DFT results

r2SCAN gives Y$_{2}$Ir$_{2}$ZnAl intermetallic (Ibam, #72) a L* of 79, an a* value of 4, a color parameter b* of 1 and a C*$_{ab}$ of 4.